First-principles data

KAgF5 (potassium silver fluoride), (100) thin film, about 13 Å thick (on the ordered crystal's own axes), with Cl for the outermost F
functional: LDA
work function: 8.26 eV

Mg-Y-Ni compound Mg2YNi, (001) thin film, about 12 Å thick (on the ordered crystal's own axes), with Cd for the outermost Mg
functional: PBEsol
work function: 3.86 eV

Ag-Cu-Al compound Ag4Cu3Al [#160], (11-20) surface, 4.2 Å film
functional: SG4
work function: 4.32 eV

Ba-Pt-Pd-Al compound BaPtPdAl2 [#67], (110) surface, 4.5 Å film
functional: r²SCAN+SOC
work function: 2.43 eV

MoVS3Se [#8], two-dimensional (2D) nanosheet, 2 layers
functional: HSEsol
remark: doubtful
work function: 6.18 eV

HfAuIn [Cmcm], (001) surface, 5.1 Å film
functional: r²SCAN+SOC
work function: 3.98 eV

Ti6In2N (titanium indium nitride), (111) thin film, about 10 Å thick (on the ordered crystal's own axes)
functional: LDA
work function: 4.72 eV

Ba2N (barium nitride) [#166], (10-11) surface, 6.7 Å film
functional: PBEsol
work function: 2.16 eV

YMnAu4 [P4/mmm], (110) surface, 10.0 Å film
functional: r²SCAN
work function: 4.02 eV

Mo-Pt compound MoPt5 [#65], (010) surface, 5.9 Å film
functional: r²SCAN
work function: 5.20 eV

Fe9Ge (iron germanide) [#12], (010) surface, 4.0 Å film
functional: PBEsol
work function: 4.85 eV

V3Mo2Ru [P4/mmm], (110) surface, 8.5 Å film
functional: r²SCAN+SOC
work function: 4.65 eV

Sc-Ru-Pd compound Sc5RuPd4 [#123], (110) surface, 9.1 Å film
functional: HSE06
work function: 3.74 eV

Be-Hf compound Be2Hf [#191], (11-20) surface, 7.5 Å film
functional: optB86b-vdW
work function: 4.47 eV

VPt2S4Te2 [#12], two-dimensional (2D) nanosheet, 2 layers
functional: HISS
remark: doubtful: the cells may differ in a second way, such as a distortion that only some of them made, so their differences needn't come from the stated change
work function: 6.02 eV

PtAl4Si (platinum aluminum silicide) [#166], (10-10) surface, 4.9 Å film
functional: N12
work function: 3.96 eV

Nb-W-Mo compound NbW6Mo5 [#71], (001) surface, 6.7 Å film
functional: r²SCAN+SOC
work function: 4.79 eV

MoGeSi (110) [#123], 4.6 Å film
functional: PBEsol
work function: 4.53 eV

Y2InN (yttrium indium nitride) [#63], (001) surface, 7.2 Å film
functional: r²SCAN+D3(BJ)
work function: 2.99 eV

LaMnRuP2 (lanthanum manganese ruthenium phosphide) [#119], (100) surface, 8.0 Å film
functional: HSE06
remark: doubtful
work function: 3.54 eV

Ti-Ru-Zn compound Ti3RuZn2, (101) thin film, about 9 Å thick ({310} on the underlying cubic axes), with Zr for the outermost Ti
functional: r²SCAN
remark: doubtful
work function: 3.55 eV

Rh4CuAl5 [P4/mmm], (101) surface, 11.6 Å film
functional: r²SCAN
work function: 3.91 eV

HfTa2N (hafnium tantalum nitride) [#129], (100) surface, 4.9 Å film
functional: r²SCAN
work function: 3.51 eV

Y2AuCuSi2 (yttrium gold copper silicide) [#187], (11-20) surface, 6.3 Å film
functional: r²SCAN
work function: 4.25 eV